Crystal; Symmetry; System; Theory; Result
CdHgZn2Se4; P-42m; -; hybrid DFT (HSE06); calculated smallest direct gap 1.278 eV
Sn3ZnO4; Amm2; biaxially strained by -1% in the (001) plane; HSE06+D3; "calculated smallest direct gap 2.755 eV; energy relative to the unstrained cell 2.248 meV/atom; mean in-plane stress, positive in tension -1.840 GPa"